First-principles data

* B-doped layered hexagonal AlN (16.7% of cation sites, layers held flat), in-plane cell vectors of the wurtzite phase's (0001) plane scaled by +2% biaxial strain, one special quasi-random Al40B8N48 cell: r2SCAN+rVV10 (remark: not checked against measurements) ΔE relative to the wurtzite film 285.2 meV per formula unit